At the GGA-PBEsol level, Li3AgBr4 in Pm-3m shows a bulk elastic modulus of 35 GPa.